formula  symmetry  theory  remark  E_form [eV/atom]  observed
SrZn3Ga  I4mm  DFT (PBEsol)  -  -0.29  -
In₅NAs₄  Imm2  hybrid DFT (HSE06)  -  -0.17  -
Y3AlC  Pm-3m  DFT (PBEsol)  -  -0.45  -
TaMo  Fd3̄m  PET-OMAD-S (machine-learned potential)  -  -0.09  -
LaRh₂PtB  P4/mmm  hybrid DFT (HSE06)  -  -0.95  -
HfSi₂C₃  Imm2  DFT (LDA)  doubtful: it includes the strain energy of another functional's geometry  -0.07  -
LiIn3  I4/mmm  DFT (PBEsol)  -  -0.17  -
ZrSn3SSe7  P3m1  HSE06+D3(BJ)  -  -0.74  -
LaTaAs  P4/nmm  MS-PBEl  -  -0.76  -
Y₃SbS₂  Immm  hybrid DFT (HSE06)  -  -1.88  -
PbGe₃Te₈  P422  optB86b-vdW  doubtful: it includes the strain energy of another functional's geometry  0.00  -
CaBeSe₂  Cm  DFT (LDA)  doubtful: it includes the strain energy of another functional's geometry  -1.23  -
tetragonal rutile tin dioxide  -  RPA@r2SCAN  -  -1.93  formation enthalpy = -138.8 kcal/mol (rutile)
Ti₂Sn  P6₃/mmc  hybrid DFT (HSE06)  -  -0.38  -
HfZr2PtS8  C2/m  vdW-DF-cx  doubtful: it includes the strain energy of another functional's geometry  -1.32  -
ordered In₁.₅Ga₀.₅AsBi  Pmm2  r2SCAN+D4  -  -0.16  -